* initially bare cubic TaN(100), after adsorbing 10.4 F per nm², removal of one surface atom as TaF5(g), 0.77 nm² cell: RPBE//r²SCAN+rVV10 (remark: not checked against measurements; an upper bound; r2SCAN+rVV10's magnetism here may be an artefact; the starting surface has a lower form) removal energy (at the easiest site found, with any ligands taken from the surface) 1.36 eV
* dimer-reconstructed Ge(100)-(2×1) surface, each dimer atom capped by one H, after uptake of 2.3 HCl nm⁻², removal of one surface atom as GeCl2(g), surface area of 1.28 nm² per cell: RPBE//r²SCAN+rVV10 (remark: not checked against measurements; a rebuilt layer, which a real surface needn't reach; an upper bound) removal energy (at the easiest site found, with any ligands taken from the surface) 1.31 eV
* initially bare Cu(100), after adsorbing 3.9 F per nm², removal of one surface atom as CuF(g), 1.01 nm² cell: r²SCAN+rVV10 (remark: not checked against measurements; an upper bound) removal energy (at the easiest site found, with any ligands taken from the surface) 4.11 eV
* CoSi₂(111) (Si/Co/Si trilayer termination) + 12.8 O/nm² (adsorbed on the bare surface), removal of one surface atom as CoO(g), surface area of 1.10 nm² per cell: RPBE//r²SCAN+rVV10 (remark: not checked against measurements; a rebuilt layer, which a real surface needn't reach; an upper bound) removal energy (at the easiest site found, with any ligands taken from the surface) 8.18 eV
* clean ZrN(100) surface after uptake of 4.8 O atoms/nm², removal of one surface atom as ZrO2(g), surface area of 0.84 nm² per cell: RPBE//r²SCAN+rVV10 (remark: not checked against measurements; a rebuilt layer, which a real surface needn't reach; an upper bound) removal energy (at the easiest site found, with any ligands taken from the surface) 9.10 eV
* initially unpassivated 4H-SiC(11-20) with 11.2 nm⁻² adsorbed H, removal of one surface atom as SiH(g), surface area of 1.07 nm² per cell: rev-vdW-DF2//r²SCAN+rVV10 (remark: not checked against measurements; an upper bound) removal energy (at the easiest site found, with any ligands taken from the surface) 9.16 eV
* initially clean (100) surface of MgO after 5.7 O per nm² have each been replaced by 2 Cl, removal of one surface atom as MgCl2(g), surface area of 1.41 nm² per cell: HSE06//r²SCAN+rVV10 (remark: not checked against measurements; a rebuilt layer, which a real surface needn't reach; an upper bound) removal energy (at the easiest site found, with any ligands taken from the surface) 2.73 eV
* S adsorbed on clean Si(100)-p(2×2) with tilted dimers, 6.8 atoms/nm², removal of one surface atom as Si(g), surface area of 1.18 nm² per cell: RPBE//r²SCAN+rVV10 (remark: not checked against measurements; a rebuilt layer, which a real surface needn't reach; an upper bound) removal energy (at the easiest site found, with any ligands taken from the surface) 5.23 eV